RPBE//rev-vdW-DF2 gives the decomposition of surface-bound CCCC to 2 surface-bound C2 fragments on the Ru(0001) facet (remark: the barrier may be too low, as DFT didn't follow the whole path) an Ea from the adsorbed reactant of 1.27 eV.